Calculations on Co4NiIr5 (space group #13) (element: Ir) with r2SCAN, calibrated yield a ¹⁹³Ir isomer shift of 0.57 mm/s.